Q: What does r2SCAN+SOC give for Cu substituting for Au in Pt3Au2 (P-3m1) (1 in 14) (remark: doubtful: it includes the strain energy of another functional's geometry)?
A: The substitution energy is -0.5 eV.

Q: What does SevenNet-l3i5 (machine-learned potential) give for a S substitutional on C in monoclinic Zr$_{2}$C (C2/m) (on 1 of 12 sublattice sites)?
A: The substitution energy is -1.1 eV.

Q: What does MACE-MPA-0+D3(BJ) (machine-learned potential) give for a P substitutional on Se in trigonal WMoS$_{3}$Se (P$\bar{3}$m1) (on 1 of 6 sublattice sites)?
A: The substitution energy is 1.0 eV.

Q: What does r2SCAN+SOC give for a Zn substitutional on Au in orthorhombic Sr$_{2}$AuGe$_{3}$ (Fmmm) (on 1 of 4 sublattice sites) (remark: doubtful: it includes the strain energy of another functional's geometry)?
A: The substitution energy is 1.0 eV.

Q: What does r2SCAN+rVV10 give for a Zn substitutional on Cu in orthorhombic K$_{2}$CuNbS$_{4}$ (Fddd) (on 1 of 4 sublattice sites)?
A: The substitution energy is 0.9 eV.

Task: estimate the rev-vdW-DF2 result for a Ta substitutional on Hf (site 1 of 3) in rhombohedral Hf$_{5}$N$_{4}$ (R$\bar{3}$m) (on 1 of 20 sublattice sites) (remark: doubtful: it includes the strain energy of another functional's geometry).
Answer: substitution energy 1.7 eV

Task: estimate the hybrid DFT (HSE06) result for Ti substituting for V in VRuPtNi (Pmmm) (1 in 8).
Answer: substitution energy -1.3 eV

Q: What does r2SCAN+D3(BJ) give for Na substituting for Sr in Sr2SnO4 (Cmce) (1 in 8)?
A: The substitution energy is 5.0 eV.

Q: What does hybrid DFT (HSE06) give for a Cu substitutional on Ge (next to 1 S and 2 Se) in triclinic Ge$_{7}$S$_{3}$SeTe$_{3}$ (P1) (on 1 of 14 sublattice sites) (remark: doubtful: it includes the strain energy of another functional's geometry)?
A: The substitution energy is -0.3 eV.

Q: What does PET-OMat-S (machine-learned potential) give for a Pb substitutional on Al in fluorite-type AuAl$_{2}$ (on 1 of 16 sublattice sites)?
A: The substitution energy is 1.5 eV.

Task: estimate the DFT (r2SCAN) result for a S substitutional on C in Mo$_{2}$GaC MAX phase (P6$_{3}$/mmc) (on 1 of 8 sublattice sites).
Answer: substitution energy 1.1 eV

Q: What does BEEF-vdW give for Hf substituting for W (site 1 of 2) in W3Mo3Al2 (Pmm2) (1 in 12) (remark: doubtful: it includes the strain energy of another functional's geometry)?
A: The substitution energy is -0.1 eV.

Task: estimate the PET-OMat-S (machine-learned potential) result for a Ge substitutional on In in tetragonal RhCu$_{2}$In (P4/mmm) (on 1 of 8 sublattice sites).
Answer: substitution energy -0.1 eV

Task: estimate the optB88-vdW result for Pb substituting for Ga in La5Ru3Ga2 (I213) (1 in 8) (remark: doubtful: it includes the strain energy of another functional's geometry).
Answer: substitution energy 0.7 eV

Q: What does SevenNet-0 (machine-learned potential) give for a Sn substitutional on Ga in perovskite YGaO$_{3}$ (on 1 of 8 sublattice sites)?
A: The substitution energy is 1.7 eV.

Task: estimate the PET-OMat-S (machine-learned potential) result for Ga substituting for Al (site 3 of 3) in La2CoAl8 (Cmmm) (1 in 24).
Answer: substitution energy 0.0 eV

Q: What does r2SCAN+rVV10 give for a Ga substitutional on Ge in monoclinic CoGeO$_{3}$ (C2/c) (on 1 of 8 sublattice sites)?
A: The substitution energy is -0.5 eV.

Q: What does DFT (r2SCAN) give for a Se substitutional on W in monoclinic BaWO$_{4}$ (C2/c) (on 1 of 4 sublattice sites)?
A: The substitution energy is 6.2 eV.

Task: estimate the hybrid DFT (HSE06) result for a Pb substitutional on Ta in TaV$_{2}$ Laves phase (Fd$\bar{3}$m) (on 1 of 8 sublattice sites) (remark: doubtful: it includes the strain energy of another functional's geometry).
Answer: substitution energy 1.2 eV

Q: What does hybrid DFT (HSE06) give for a Sc substitutional on Ca (site 3 of 3) in monoclinic Ca$_{5}$Ga$_{2}$N$_{4}$ (P2$_{1}$/c) (on 1 of 20 sublattice sites) (remark: doubtful: it includes the strain energy of another functional's geometry)?
A: The substitution energy is -2.2 eV.

Q: What does r2SCAN+rVV10 give for a Pb substitutional on Ga (4-fold site) in orthorhombic Ba$_{2}$Au$_{4}$ZnGa$_{3}$ (C222) (on 1 of 9 sublattice sites)?
A: The substitution energy is 0.3 eV.

Q: What does BLYP give for a W substitutional on Ta in hexagonal TaMnGe (P$\bar{6}$2m) (on 1 of 9 sublattice sites) (remark: doubtful: it includes the strain energy of another functional's geometry)?
A: The substitution energy is 0.8 eV.

Task: estimate the PET-OMAD-S (machine-learned potential) result for a Lu substitutional on Sc in tetragonal LaScTiIr$_{2}$ (I$\bar{4}$m2) (on 1 of 5 sublattice sites).
Answer: substitution energy 0.4 eV

Task: estimate the MACE-MPA-0 (machine-learned potential) result for P substituting for As (site 2 of 2) in In4As3Sb (I-42m) (1 in 12).
Answer: substitution energy 0.1 eV